BiAgKCsI4Br2 (space group I-4m2, tetragonal)
functional: PBEsol+D3
remark: doubtful: it includes the strain energy of another functional's geometry
ΔH_mix relative to CsKAgBiBr6 (F-43m) and CsKAgBiI6 (F-43m): 7.890 meV/atom

BiAgKCsI5Br (space group Imm2, orthorhombic)
functional: PBEsol+D3
remark: doubtful: it includes the strain energy of another functional's geometry
ΔH_mix relative to CsKAgBiBr6 (F-43m) and CsKAgBiI6 (F-43m): 5.894 meV/atom